r2SCAN+rVV10 gives Ge3 Mn1 Te4 (Pm) a hole mass in the heaviest direction of 0.36 mₑ, a holes' distance to the next band at their edge of 0.33 eV, an electrons' least distance to the next band, among the states near their edge of 0.04 eV and a holes' least distance to the next band, among the states near their edge of 0.22 eV.
derived from G0W0 from r2SCAN gives Na1 Nb1 Te2 (P-6m2) a computed band gap by G0W0 of 0.65 eV.
r2SCAN gives P1 Pt1 Rb1 (P213) a formation energy of -0.7 eV/atom.
r2SCAN gives Cu2MgSiS4 (Pmn21) a static dielectric constant of 8.